DFT results

| Formula | Case | Method | Remark | Quadrupole coupling C_Q of ⁷¹Ga [MHz] |
|---|---|---|---|---|
| amorphous InGaZnO4 quenched at 3 K/ps | Ga atom (bonded to 5 O; 2.63 Å from the defect) at interstitial H (charge -1; as a hydroxyl; nearest metals Ga at 2.4 Å, Ga at 2.5 Å, Zn at 2.5 Å, Ga at 2.6 Å and In at 2.7 Å) | HSE06 on r2SCAN geometries | such values missed their lab check; a learned potential made the glass; metals trap two of the electrons, and in HSE06 such forms are almost never as stable as charge +1; includes a lasting rearrangement of the glass | -8.7 |